At the DD-PBE0 on HSE06 geometries level, a C dopant on an O site next to an O vacancy in polar orthorhombic hafnium dioxide [Pca2_1, No. 29] (charge +3, spin 1/2, on the O site with 3 Hf at a mean 2.10 Å and the O site with 4 Hf at a mean 2.18 Å, about C1 symmetry, nucleus: Hf with 6 O at 2.02 to 2.18 Å, 2.99 Å from the atom with the most spin) (remark: the electron may be partly the host's own) shows a net spin on the atom (in its Voronoi cell) of 0.031 electrons.